First-principles data

r²SCAN+rVV10 gives Cs2Ag2ZrTe4 (C222) a bulk modulus of 23 GPa.
r2SCAN predicts that GdBeGa (P63/mmc) has a bulk modulus of 80 GPa.
r2SCAN predicts that Ni2OsIr3 (P4/mmm) has a bulk modulus of 307 GPa.
PBE gives SmFe2SiC (Cmcm) a bulk modulus of 157 GPa.
r2SCAN gives Y3Ni2CuGa3 (P-62m) a bulk modulus of 98 GPa.
r2SCAN gives AlGe2TaO6 (R3) a bulk modulus of 38 GPa.
r2SCAN predicts that CrNi3B4 (Pmm2) has a bulk modulus of 287 GPa.
r2SCAN predicts that EuScNbB6 (P6mm) has a bulk modulus of 190 GPa.
r2SCAN gives TaIrGe (F-43m) a bulk modulus of 216 GPa.
r²SCAN+rVV10 gives Hg2O (C2/c) a bulk modulus of 51 GPa.
r2SCAN gives YRu2Si2 (I4/mmm) a bulk modulus of 160 GPa.
r2SCAN gives LaPd2Be (Cmcm) a bulk modulus of 88 GPa.
r2SCAN predicts that TaCo2 (Fd-3m) (NSP calculation) has a bulk modulus of 273 GPa.
r2SCAN gives YCoB4 (Cmmm) a bulk modulus of 193 GPa.
r2SCAN predicts that YPtGa (P-62m) has a bulk modulus of 119 GPa.
r2SCAN predicts that ZrGeTe4 (Cmc21) has a bulk modulus of 20 GPa.
r2SCAN predicts that RhSbS (P213) has a bulk modulus of 131 GPa.
r2SCAN gives Pd6CuZn2Tl (P4/nmm) a bulk modulus of 156 GPa.
r2SCAN gives Zr6CoAl2 (P-62m) a bulk modulus of 110 GPa.
r2SCAN gives Co5Al4Si2 (Immm) a bulk modulus of 177 GPa.
r2SCAN gives EuTiN2 (Pmmn) a bulk modulus of 126 GPa.
r²SCAN+rVV10 gives AgIn3As2Te2 (Pmc21) a bulk modulus of 50 GPa.
r²SCAN+rVV10 predicts that Rb2Tl8S5 (C2/m) has a bulk modulus of 17 GPa.
r2SCAN gives Ta5W2Re2Sn (R-3m) a bulk modulus of 252 GPa.